Computed values

## monoclinic Ga2Al2NAsP2 (Pm)
PET-MAD-S 1.6 (machine-learned potential) results
formation energy: -0.46 eV/atom

## rhombohedral GeC3Si12 (R3)
PET-MAD-S 1.6 (machine-learned potential) results
formation energy: 0.40 eV/atom

## In4Te2SeS, freestanding sheet
DFT-r2SCAN results
formation energy: -0.56 eV/atom

## monoclinic HfTiGe2Si2 (C2)
MACE-MPA-0 (machine-learned potential) results
formation energy: -0.43 eV/atom

## monoclinic MnV3Al2B4 (Cm)
DFT-r2SCAN results
formation energy: -0.56 eV/atom

## monoclinic In2Al6As5N3 (Pm)
r2SCAN+D4 results
remark: doubtful: it includes the strain energy of another functional's geometry
formation energy: -0.57 eV/atom

## rhombohedral PbSnSSe (R3m)
DFT-PBEsol results
formation energy: -0.49 eV/atom

## chalcopyrite MgSiAs2 (I-42d)
DFT-PBE results
remark: doubtful: it includes the strain energy of another functional's geometry
formation energy: -0.31 eV/atom